With DFT-r2SCAN, we obtain for the (10-2) surface of Ti11O18 (space group P1) a surface energy of 1.2 J/m2. With DFT-r2SCAN, we obtain for Zr13Zn2 (1-21) (space group P-1) a surface energy of 1.7 J/m2. With DFT-r2SCAN, we obtain for Y3MnCo8 (0001) (space group R3m) a surface energy of 1.4 J/m2. Calculations on Cu2Ga2SeS3 (20-1) (space group C2) with r²SCAN+rVV10 yield a surface energy of 0.7 J/m2.